an As vacancy near the interface of Al2O3 on cation-terminated In0.5Ga0.5As(001), 1.9 Å into the In0.5Ga0.5As from interface 2, the lower cation-terminated (001) face of In0.5Ga0.5As against Al2O3, at a site bonded to 2 Ga + 2 In by HISS (remark: one site in one model; one charge is only metastable; the defect moves or rebonds away from this site; includes a wider rearrangement of the stack; the same calculation in HSE06 missed its lab check) → transition level above valence band of In0.5Ga0.5As (-1/-3) 1.52 eV, transition level above valence band of In0.5Ga0.5As (-2/-3) 1.19 eV